Calculated properties

CuScHfSe4 in Imma, No. 74 was studied in HSE06 + spin-orbit coupling, where its intrinsic thermopower at room temperature equals -153 uV/K, its intrinsic thermopower at 600 K equals -72 uV/K and its intrinsic thermopower at 900 K equals -39 uV/K.

Within DFT-r2SCAN, LaIrO4 in P21/c, No. 14 (remark: has imaginary modes) is found to have a largest imaginary phonon frequency of -23 cm⁻¹.

Within DFT-r2SCAN, AgPt2Se3 in P-3m1, No. 164 is found to have a phonon cutoff frequency of 236 cm⁻¹, an arithmetic mean of the phonon frequencies of 144 cm⁻¹, a Debye temperature from the mean phonon frequency of 276 K, a max. phononic bandgap width of 0 cm⁻¹, a zero-point energy of 26.8 meV atom⁻¹ and a cv at 298 K of 0.194 kJ/(kg K).

Electrons in Ca4BiSbO in I4mm was studied in HSE06 + spin-orbit coupling, where its Seebeck coefficient at room temperature and a carrier concentration of 1e+18 cm⁻³ equals -340 uV/K, its Seebeck coefficient at room temperature and a carrier concentration of 1e+19 cm⁻³ equals -159 uV/K and its Seebeck coefficient at room temperature and a carrier concentration of 1e+20 cm⁻³ equals -49 uV/K.